DFT results

monoclinic HfO2 (P21/c), Ca on Hf's site next to F on O's site, charge 0, spin 1/2, on the O site with 3 Hf at a mean 2.08 Å, about C1 symmetry, nucleus: O with 2 Hf at 2.04 to 2.12 Å, 1 O at 2.13 Å and 1 Ca at 2.35 Å, with the most spin / HSE06 (remark: this charge is never the stable one) / isotropic ¹⁷O hyperfine coupling a -46.8 MHz / axial ¹⁷O hyperfine coupling b (A∥ = a + 2b) -97.4 MHz / quadrupole coupling eQVzz/h of ¹⁷O -10.7 MHz / field-gradient asymmetry η 0.26 / net spin on the atom (in its Voronoi cell) 0.613 electrons / net s spin on the atom (in its PAW sphere) 0.010 electrons
tetragonal SrTiO3 (I4/mcm), Ag on Ti's site, charge -2, spin 1/2, about Ci symmetry, nucleus: O with 1 Ti at 1.80 Å, 1 Ag at 2.15 Å and 3 Sr at 2.53 to 2.98 Å, 2.15 Å from the atom with the most spin, mean of 2 alike / PBEsol on HSE06 geometries (remark: some of the distortion may be the host's own) / isotropic ¹⁷O hyperfine coupling a -35.6 MHz / axial ¹⁷O hyperfine coupling b (A∥ = a + 2b) -11.6 MHz / quadrupole coupling eQVzz/h of ¹⁷O -1.94 MHz / net spin on the atom (in its Voronoi cell) 0.072 electrons
monoclinic ZrO2, defect pair of a Ta atom occupying a Zr lattice site and a Sc atom occupying a Zr lattice site (Ta_Zr–Sc_Zr), charge +1, spin 1/2, about C1 symmetry, nucleus: O with 3 Zr at 2.06 to 2.16 Å, 2.75 Å from the atom with the most spin / HSE06 / isotropic ¹⁷O hyperfine coupling a -5.73 MHz / axial ¹⁷O hyperfine coupling b (A∥ = a + 2b) -6.13 MHz / quadrupole coupling eQVzz/h of ¹⁷O 0.66 MHz / field-gradient asymmetry η 0.50 / net spin on the atom (in its Voronoi cell) 0.034 electrons / net s spin on the atom (in its PAW sphere) 0.001 electrons
α-quartz SiO2, Tc atom occupying a Si lattice site (Tc_Si), charge -1, spin 2, about C2 symmetry, nucleus: O with 1 Si at 1.58 Å and 1 Tc at 1.96 Å, 1.96 Å from the atom with the most spin, mean of 2 alike / r²SCAN on HSE06 geometries (remark: in a test radical the isotropic part was over 25% off the all-electron value) / isotropic ¹⁷O hyperfine coupling a -10.8 MHz / axial ¹⁷O hyperfine coupling b (A∥ = a + 2b) -2.48 MHz
ZrSiO4 (I41/amd), P on Si's site next to interstitial H, charge -1, spin 1/2, about C1 symmetry, nucleus: O with 1 Si at 1.61 Å and 2 Zr at 2.19 to 2.20 Å, 2.2 Å from the atom with the most spin / HSE06 (remark: this charge is never the stable one) / isotropic ¹⁷O hyperfine coupling a 5.94 MHz / axial ¹⁷O hyperfine coupling b (A∥ = a + 2b) -1.86 MHz / net spin on the atom (in its Voronoi cell) 0.040 electrons / net s spin on the atom (in its PAW sphere) -0.001 electrons / net p spin on the atom (in its PAW sphere) 0.002 electrons
zircon-type HfSiO4, Sb atom occupying a Hf lattice site (Sb_Hf), charge 0, spin 1/2, about D2d symmetry, nucleus: O with 1 Si at 1.63 Å, 1 Sb at 2.15 Å and 1 Hf at 2.23 Å, 2.15 Å from the atom with the most spin, mean of 4 alike / HSE06 (remark: this charge is never the stable one) / isotropic ¹⁷O hyperfine coupling a -88.1 MHz / axial ¹⁷O hyperfine coupling b (A∥ = a + 2b) -13.8 MHz / net spin on the atom (in its Voronoi cell) 0.086 electrons / net s spin on the atom (in its PAW sphere) 0.010 electrons / net p spin on the atom (in its PAW sphere) 0.069 electrons
HfZrO4 (Pc, No. 7), defect pair of a La atom occupying a Hf lattice site and an Al atom occupying a Zr lattice site (La_Hf–Al_Zr), polar orthorhombic phase, Hf and Zr in alternate (001) planes, charge -1, spin 1/2, about C1 symmetry, nucleus: O with 1 Al at 1.88 Å, 1 Hf at 2.11 Å, 1 O at 2.11 Å and 1 La at 2.49 Å, with the most spin / DD-PBE0 on HSE06 geometries (remark: this charge is never the stable one) / isotropic ¹⁷O hyperfine coupling a -54.6 MHz / axial ¹⁷O hyperfine coupling b (A∥ = a + 2b) -77.9 MHz / quadrupole coupling eQVzz/h of ¹⁷O -7.50 MHz / net spin on the atom (in its Voronoi cell) 0.484 electrons
MgO (Fm-3m), Ga on Mg's site next to Sc on Mg's site, charge -1, spin 1/2, about C2v symmetry, nucleus: O with 5 Mg at 1.96 to 2.15 Å, 3.64 Å from the atom with the most spin, mean of 2 alike / HSE06 / isotropic ¹⁷O hyperfine coupling a -21.7 MHz / axial ¹⁷O hyperfine coupling b (A∥ = a + 2b) -2.76 MHz / quadrupole coupling eQVzz/h of ¹⁷O 1.17 MHz / field-gradient asymmetry η 0.10 / net spin on the atom (in its Voronoi cell) 0.017 electrons / net s spin on the atom (in its PAW sphere) 0.002 electrons
rutile (TiO2), Ni atom occupying a Ti lattice site (Ni_Ti), charge -2, spin 1, about D2h symmetry, nucleus: O with 2 Ti at 1.87 Å and 1 Ni at 2.04 Å, 2.04 Å from the atom with the most spin, mean of 2 alike / HSE06 / isotropic ¹⁷O hyperfine coupling a -22.4 MHz / axial ¹⁷O hyperfine coupling b (A∥ = a + 2b) -2.29 MHz / quadrupole coupling eQVzz/h of ¹⁷O -1.93 MHz / field-gradient asymmetry η 0.55 / net spin on the atom (in its Voronoi cell) 0.022 electrons / net s spin on the atom (in its PAW sphere) 0.005 electrons
monoclinic Ga2O3, K atom occupying a Ga lattice site (K_Ga), charge +1, spin 3/2, on the Ga site with 4 O at a mean 1.84 Å, about C1 symmetry, nucleus: O with 3 Ga at 1.86 to 1.99 Å, 5.31 Å from the atom with the most spin / r²SCAN on HSE06 geometries (remark: a lower, rearranged state exists; in a test radical the isotropic part was over 25% off the all-electron value) / isotropic ¹⁷O hyperfine coupling a -18.1 MHz / axial ¹⁷O hyperfine coupling b (A∥ = a + 2b) -17.4 MHz
sapphire (Al2O3), Tc atom occupying an Al lattice site (Tc_Al), charge +3, spin 1/2, about C1 symmetry, nucleus: O with 1 Tc at 1.85 Å and 3 Al at 1.93 to 2.13 Å, 1.85 Å from the atom with the most spin / HSE06 / isotropic ¹⁷O hyperfine coupling a -6.46 MHz / axial ¹⁷O hyperfine coupling b (A∥ = a + 2b) -19.2 MHz / net spin on the atom (in its Voronoi cell) 0.102 electrons / net s spin on the atom (in its PAW sphere) 0.001 electrons / net p spin on the atom (in its PAW sphere) 0.075 electrons
rutile GeO2 (P42/mnm, No. 136), defect pair of a Ge vacancy defect and a Si atom occupying a Ge lattice site (Vac_Ge–Si_Ge), charge -2, spin 1, about C1 symmetry, nucleus: O with 1 Si at 1.80 Å and 2 Ge at 1.90 to 1.96 Å, 6.33 Å from the atom with the most spin / HSE06 / isotropic ¹⁷O hyperfine coupling a -13.8 MHz / axial ¹⁷O hyperfine coupling b (A∥ = a + 2b) -10.0 MHz / quadrupole coupling eQVzz/h of ¹⁷O 6.10 MHz / field-gradient asymmetry η 0.07 / net spin on the atom (in its Voronoi cell) 0.109 electrons / net s spin on the atom (in its PAW sphere) 0.004 electrons